Simulation summary

We ran r2SCAN + SOC on ThS2Br2 (space group P-1, no. 2) and found that its r²SCAN bandgap including SOC is 2.53 eV.